DFT results

* Sc2TlB3 (space group P-3m1), (0001) surface: r2SCAN meta-GGA surface energy per unit area 0.3 J/m2